SnGe2Se3 (Cm), -0.8% biaxial strain in the (001) plane by DFT (PBE) -> maximum first-shell bond length around selenium 3.244 Å, (001) out-of-plane strain 0.997 %